DFT results

Task: estimate the ωB97X-D3(BJ) result for the transition state of the gas-phase silylation Co(CH2CHCH2)(CO)3 + Si2H6 → Co(SiH3)(CO)3 + SiH3CH2CHCH2 (singlet path).
Answer: Co-C distance (breaking bond) 2.22 Å, Co-C Mayer bond order (breaking bond) 0.39, Si-Si distance (breaking bond) 3.31 Å, Si-Si Mayer bond order (breaking bond) 0.05, Co-Si distance (forming bond) 2.31 Å and Co-Si Mayer bond order (forming bond) 0.79

Task: estimate the ωB97X-D3(BJ) result for the product complex of the gas-phase ligand exchange Co(CH2CHCH2)(CO)3 + Si2H6 → CoH(CO)3 + CH2CHCH2SiH2SiH3 (singlet).
Answer: Co-C distance (bond that the reaction breaks) 2.07 Å, Co-C Mayer bond order (bond that the reaction breaks) 1.18, Si-H distance (bond that the reaction breaks) 2.76 Å, Si-H Mayer bond order (bond that the reaction breaks) 0.00, Co-H distance (bond that the reaction forms) 1.46 Å and Co-H Mayer bond order (bond that the reaction forms) 0.72